{"formula": "zinc-blende BP", "sg": "F-43m, No. 216", "case": "point defect Cr_B, charge -1", "xc": "r2SCAN meta-GGA", "onsite force constant Φii of the chromium atom along any direction [eV/Å²]": 26.6}